DFT-PBEsol run on FeMnSSe in R3m, No. 160, -2.4% (10-10) biaxial strain finished: strain along the (10-10) plane normal = 2.512 %
DFT (r2SCAN) run on Sr₃Ni₁₀O₁₇ in C2/m, No. 12 finished: maximum local spin moment = 1.780 μ_B